Simulation summary

Crystal; Case; Functional; Remark; Result
a-HfO2, surface OH number density = 6.7 per nm²; etch step *Hf + *OH + HCl(g) → *Hf-Cl + H2O(g) (HCl turning OH into H2O), in-plane supercell area: 1.19 nm2; rev-vdW-DF2//r²SCAN+rVV10; "not checked against measurements; a better way to the gas may need less; one patch of a glass that a learned potential made"; desorption energy (E_des) of the gas-phase product 1.04 eV
α-cristobalite SiO2(101) with 4.9 single silanols per nm²; "reaction Zn-O-H* + AlMe3 → Zn-O-AlMe2* + CH4 (next cycle's ligand exchange; following O-H* + ZnMe2 → O-ZnMe* + CH4 and then O-ZnMe* + H2O → O-Zn(OH)* + CH4; the grafted Zn is bonded to one O and one OH of the surface), 1.63 nm² cell"; RPBE//r²SCAN+rVV10; "not checked against measurements; includes a rearrangement after desorption"; desorption energy E_des of the gaseous product -0.19 eV
(0001) surface of β-Si3N4 covered by 6.0 NH2 and 6.0 NH per nm²; reaction N-H* + Sb(NMe2)3 → N-Sb(NMe2)2* + HNMe2 (first ligand exchange), 1.50 nm² simulation cell; ωB97M-V//r²SCAN+rVV10; "not checked against measurements; includes a rearrangement after desorption"; E_des of the gaseous product -0.51 eV
GaN(10-10), with one NH2 on each top Ga and one H on each top N; "etch step *Ga + *NH2 + HF(g) → *Ga-F + NH3(g) (HF turning NH2 into NH3; once the site has reacted with 1 HF), 0.99 nm² cell"; RPBE//r²SCAN+rVV10; "not checked against measurements; a better way to the gas may need less"; desorption energy of the gas-phase product -0.71 eV